Computed values

HSE predicts that an O vacancy near the interface of amorphous Al2O3 on bixbyite In2O3(001) (1.1 Å into the amorphous Al2O3 from interface 2, at a site bonded to 3 Al + 1 In) (remark: one site in one model; one charge is only metastable; a nearby site is lower; a lower state of another sort isn't counted; not converged with the cell's size; a lower structure may be missing; this method missed its lab check) has a position of the +2/0 defect level above the bixbyite In₂O₃ valence band maximum of 3.81 eV, a transition level below conduction band of bixbyite In2O3 (+2/0) of -1.21 eV, a +2/0 trap level above the valence band edge of amorphous Al₂O₃ of 3.39 eV and an EC − Et (+2/0, a-Al₂O₃) of 2.05 eV.